Simulation summary

Q: What does transition-state theory on rev-vdW-DF2//r2SCAN+rVV10 give for the reaction ZrCp(NMe2)3 → C11H22N3Zr* + H* (by C-H scission; ZrCp(NMe2)3 = (cyclopentadienyl)tris(dimethylamido)zirconium) at a full inhibitor layer of aniline (bound by aniline → C6H6N* + ½ H2; 2.7 per nm²), less one molecule per cell, on bare W(110) (1.48 nm² cell, gas at 10 Pa) (remark: not checked against measurements; assumes that the H is carried off; with estimated vibrations)?
A: The log10 of the net turnover frequency in s⁻¹ at 150 °C, neglecting competing reactions is 2.2, the log10 of the net turnover frequency in s⁻¹ at 250 °C, neglecting competing reactions is 0.4 and the log10 of the net turnover frequency in s⁻¹ at 350 °C, neglecting competing reactions is -0.8.

Task: estimate the transition-state theory on optB88-vdW//r2SCAN+rVV10 result for the reaction MoCl5 → MoCl4* + Cl* at a full inhibitor layer of acetylacetone (enol) (bound by Hacac + OH* → C5H7O2* + H2O; 3.3 per nm²) on amorphous HfO2 with 6.7 OH per nm² (1.19 nm² cell, gas at 10 Pa) (remark: not checked against measurements; an electron may have moved between the precursor and the surface; from a constrained structure, not a true saddle; in the adsorbed product the ligand only bridges to the surface; one patch of a glass that a learned potential made; the adsorbed precursor is ionized, so this holds only at about one per cell; the product can fall back, so it assumes a further step that takes 1 s; the top may be a constrained point on the way into the layer; the top of the way in, as none of the reaction's own was located; with estimated vibrations).
Answer: log10 of the net turnover frequency in s⁻¹ at 250 °C, neglecting competing reactions -18.7, log10 of the net turnover frequency in s⁻¹ at 400 °C, neglecting competing reactions -17.6 and log10 of the net turnover frequency in s⁻¹ at 550 °C, neglecting competing reactions -16.9

Q: What does HSE06-D3(BJ)//r2SCAN+rVV10 give for the reaction [C6H5O]* + MoCl5 → Cl* + [C6H5O]MoCl4 at a full inhibitor layer of phenol (bound by phenol + OH* → C6H5O* + H2O; 4.1 per nm²) on a-SiO2 with an OH site density of 4.1 sites/nm² (surface cell area 1.45 nm²) (remark: not checked against measurements; one patch of a glass that a learned potential made; the slab has a lower form)?
A: The ΔETS (vs. separated reactants) is 2.08 eV, the ΔE‡ (from the adsorbed state) is 2.86 eV, the reaction energy from the separated reactants to the adsorbed products is 0.10 eV and the ΔEr for non-interacting reactants going to non-interacting products is 0.71 eV.

Task: estimate the optB88-vdW//r2SCAN+rVV10 result for the reaction C2H5S2* → C2H5S* + S* at a full inhibitor layer of 1,2-ethanedithiol (bound by ethanedithiol → C2H5S2* + ½ H2; 6.1 per nm²) on clean Cu(111) (surface cell area 1.48 nm²) (remark: r2SCAN+rVV10 missed its lab check on layers' densities and losses; the products may lie far above their lowest places).
Answer: reaction energy with products adsorbed 0.57 eV

Q: What does transition-state theory on rev-vdW-DF2//r2SCAN+rVV10 give for the reaction GaCl3 → GaCl2* + Cl* at a full inhibitor layer of butanethiol (bound by BuSH → C4H9S* + ½ H2; 5.6 per nm²) on clean TiN(100) surface (surface cell area 1.78 nm², p = 10 Pa) (remark: not checked against measurements; from a constrained structure, not a true saddle; other bonds change too; the inhibitors move aside, over an unknown barrier; the product can fall back, so it assumes a further step that takes 1 s; the reference layer relaxed to a lower form; the top may be a constrained point on the way into the layer; with estimated vibrations)?
A: The log10 of the net turnover frequency in s⁻¹ at 150 °C, neglecting competing reactions is -22.6, the log10 of the net turnover frequency in s⁻¹ at 250 °C, neglecting competing reactions is -20.7 and the log10 of the net turnover frequency in s⁻¹ at 350 °C, neglecting competing reactions is -19.4.

Task: estimate the transition-state theory on HSE06-D3(BJ)//r2SCAN+rVV10 result for the reaction [C7H5O2]* + MoO2Cl2 → Cl* + [C7H5O2]MoO2Cl at a full inhibitor layer of benzoic acid (bound by PhCOOH + NH2* → C7H5O2* + NH3; 4.3 per nm²), less one molecule per cell, on a-Si3N4 with 4.3 NH2/nm² and 4.3 NH/nm² (surface cell area 1.16 nm², p = 10 Pa) (remark: not checked against measurements; an unconfirmed saddle; its edge-sharing tetrahedra may be unusually reactive; one patch of a glass that a learned potential made; the slab has a lower form; with estimated vibrations).
Answer: log10 k_fwd (k_fwd in s⁻¹, adsorbed reactant) at 400 °C -2.2

Task: estimate the rev-vdW-DF2//r2SCAN+rVV10 result for the reaction Si-H* + MoO2Cl2 → Si-(MoO2Cl2·H)* on Si(100)-(2×1):NH2,H (one pair per dimer, NH2 confined to one side of the dimer row) (surface cell area 1.18 nm²) (remark: not checked against measurements).
Answer: reaction energy from the separated reactants to the adsorbed products -1.20 eV

Q: What does transition-state theory on rev-vdW-DF2//r2SCAN+rVV10 give for the reaction [C4H9S]* + SiH(NMe2)3 → NMe2* + [C4H9S]SiH(NMe2)2 (SiH(NMe2)3 = tris(dimethylamino)silane) at a full inhibitor layer of butanethiol (bound by BuSH → C4H9S* + ½ H2; 5.7 per nm²) on bare Ru(0001) (1.57 nm² cell, gas at 10 Pa) (remark: not checked against measurements; from a constrained structure, not a true saddle; the final products' energy is unknown; with estimated vibrations)?
A: The log10 of the net turnover frequency in s⁻¹ at 150 °C, neglecting competing reactions is -77.7, the log10 of the net turnover frequency in s⁻¹ at 250 °C, neglecting competing reactions is -63.6 and the log10 of the net turnover frequency in s⁻¹ at 350 °C, neglecting competing reactions is -54.0.